Calculated properties

TiPt7 (#187) by EAM (force field) → elastic constant C44 37.15 GPa, Poisson's ratio (Voigt–Reuss–Hill average) 0.397, polycrystalline longitudinal sound velocity 4.091 km s⁻¹, aggregate shear-wave velocity VS 1.694 km s⁻¹, Debye temperature derived from elastic moduli 229.3 K
Co2PtNi3 (#156) by MACE-MPA-0 (machine-learned potential) → elastic constant C44 83.46 GPa, Poisson's ratio (Voigt–Reuss–Hill average) 0.297, polycrystalline longitudinal sound velocity 5.461 km s⁻¹, aggregate shear-wave velocity VS 2.932 km s⁻¹, Debye temperature derived from elastic moduli 424.8 K
Pb2Nd2ZnW2O12 (#148) by MACE-MPA-0+D3(BJ) (machine-learned potential) → elastic constant C44 52.17 GPa, Poisson's ratio (Voigt–Reuss–Hill average) 0.315, polycrystalline longitudinal sound velocity 4.615 km s⁻¹, aggregate shear-wave velocity VS 2.399 km s⁻¹, Debye temperature derived from elastic moduli 338.3 K
CrFe5Zn2 (I4/mmm) by PET-OMat-S (machine-learned potential) → elastic constant C44 97.45 GPa, Poisson's ratio (Voigt–Reuss–Hill average) 0.273, polycrystalline longitudinal sound velocity 4.564 km s⁻¹, aggregate shear-wave velocity VS 2.552 km s⁻¹, Debye temperature derived from elastic moduli 370.0 K